| Compound | Space group | System | Functional | Remark | Result |
|---|---|---|---|---|---|
| β-Ga₂O₃ | C2/m | nearest-neighbor V_Ga–Hf_Ga pair, lowest-energy structure taken separately for each charge | DD-r²SCAN | not checked against measurements | defect relaxation volume for q = 0 4.4 Å^3 |
| hydroxylated hexagonal La2O3(0001), with 10.0 OH per nm² | - | surface O atom (bonded to H and 2 La; accepting an H bond from O; 0.2 Å above the adsorbate-free surface's top heavy atom) beside the adsorbed product of the step O-Ta(NMe2)4* + H2O → O-Ta(NMe2)3(OH)* + HNMe2 (earlier: Ta(NMe2)5 binds at O-H and loses NMe2 as HNMe2), coverage 0.83 per nm² | r²SCAN ΔSCF on r²SCAN+rVV10 geometries | its lab check passed, but had no case like this; one of several forms of this termination; the surface is metastable, as it has a lower form; the substrate's O line converged slowly; the product may have lower forms | initial-state term of ΔE_B(O 1s) relative to the substrate line 1.00 eV |
| the reaction Si2Cl6* → 2 SiCl3* on Si-terminated NbSi2(10-12) precovered with 3.3 N(CH3)2 per nm² | - | 1.53 nm² cell | harmonic transition-state theory on rev-vdW-DF2 | this method missed its lab check on clean surfaces' barriers; the surface itself rearranges; the layer rearranges into a higher form than its reference, and a lower one may exist; the search may have missed a lower arrangement of the layer; a lower path, on which other bonds change too, may exist; only an estimate, as no saddle converged; may be too fast, as any rise to the separated fragments isn't counted | log10 of the reactive sticking probability at 300 °C, assuming no blocking by the layer -17.7 |
| α-cristobalite SiO₂(101) terminated by 4.9 non-geminal single silanol groups per nm² | - | reaction O-Sb(OEt)2* + Se(SiMe3)2 → O-Sb(OEt)(Se(SiMe3))* + SiMe3(OEt) (ligand swap with a co-reactant; following O-H* + Sb(OEt)3 → O-Sb(OEt)2* + EtOH; the grafted Sb is bonded to one O of the surface), surface supercell of 1.63 nm² | r²SCAN+rVV10 | not checked against measurements; includes a rearrangement after desorption | ΔE_des of the gaseous product -0.16 eV |
| gallium zinc oxide (amorphous, 1 Ga per 1 Zn) | - | O atom (neighbours Ga at 1.92 Å (which has 4 O), Ga at 1.92 Å (4 O), Zn at 2.14 Å (4 O), Zn at 2.15 Å (5 O); 5.27 Å from the defect) at an O vacancy holding one H (charge 0; as H on metal; the missing O was bonded to 2 Ga and 1 Zn; nearest metals Ga at 1.9 Å, Ga at 2.0 Å, Zn at 3.4 Å, Ga at 3.7 Å and Ga at 3.7 Å) | DFT-r2SCAN | not checked against measurements; a learned potential made the glass; this form is never the stable one in HSE06 | ¹⁷O a_iso -80.0 MHz; ¹⁷O hyperfine coupling A_xx (smallest-magnitude principal value) -72.3 MHz; intermediate-magnitude principal component of the oxygen-17 hyperfine interaction -72.4 MHz; oxygen-17 principal hyperfine parameter A of largest magnitude -95.4 MHz |
| 4H-SiC | P6₃mc | nearest-neighbor Sc_Si–F_C pair, lowest-energy structure taken separately for each charge | DFT-HSE06 | not checked against measurements | shift of the defect formation energy on -1.5% hydrostatic volume change, q = +1, Fermi level pinned at the valence band maximum 246 meV; shift of the defect formation energy on +1.5% hydrostatic volume change, q = +1, Fermi level pinned at the valence band maximum -244 meV; ΔE_form (+2% biaxial strain, (001) plane, q = +1, E_F at VBM) -502 meV; E_form(ε = -1%) − E_form(ε = 0), uniaxial σ ∥ [100], q = +1, E_F = E_V, lowest-energy orientation 147 meV; E_form(ε = +1%) − E_form(ε = 0), uniaxial σ ∥ [100], q = +1, E_F = E_V, lowest-energy orientation -96 meV |
| a-In–Ga–Zn–O with cation ratio In:Ga:Zn = 1:1:4 | - | In atom (bonded to 6 O; 3.74 Å from the defect) at interstitial H (charge +1; as a hydroxyl; nearest metals Zn at 2.4 Å, Zn at 2.5 Å, Zn at 2.5 Å, Zn at 2.7 Å and In at 3.2 Å) | LAK on r²SCAN geometries | such values missed their lab check, which had only other elements; a learned potential made the glass | ¹¹⁵In quadrupolar coupling constant C_Q 42 MHz |
| C | Fd3̄m | Sb_C defect, spin-1/2 defect with charge 0 in a roughly C_3v configuration | DFT-HSE06 | the cell is far too small for this state | total spin population on the C atoms 0.94 electrons; total spin population on the Sb atoms 0.06 electrons |
| single Sr atom on suspended single-layer 1H-MoTe₂ with one V_Te in the top face | - | - | HSE06+rVV10 on r²SCAN+rVV10 geometries | not checked against measurements; from below, a trap on the path costs more to leave; assumes that the spin changes freely | E_b(top→bottom) through the sheet, referenced to the landing site 4.47 eV; E_b(bottom→top) through the sheet, referenced to the landing site 2.58 eV |
| GaN(0001) with three Cl for every four top Ga atoms | - | etch step *GaCl + HCl(g) → *GaCl-Cl + H (on 1 N), where Cl is shared with Ga and Ga (HCl splitting its H-Cl bond), Ga site with initial d(Ga–N) = 1.94, 1.95, 1.97 Å and d(Ga–Cl) = 2.17 Å, 1.05 nm² supercell | RPBE//r²SCAN+rVV10 | not checked against measurements; the polar slab has an unscreened field | binding energy of the reactant on the surface before reaction (negative if bound) 0.05 eV; energy of reaction, separated reactants to product 2.03 eV |
| intermediate complex in the ligand exchange RhF₆ + SiH₂I₂ → RhF₅I + SiH₂FI in the gas phase | - | multiplicity 4, sole reacting bonds old Rh-F and new Si-F | ωB97X-D3(BJ) | - | integrated spin density on the atoms of reactant 1 1.37 |
| reaction Ir(C2H4)2(acac)(g) + 9/4 CH3OH(g) → Ir(s) + 2 CH2CO(g) + 9/4 CO(g) + 5 CH4(g) | - | acac: acetylacetonate | ωB97M-V with measured sublimation enthalpies | this method missed its lab check | enthalpy change of the reaction at 298 K -0.39 eV |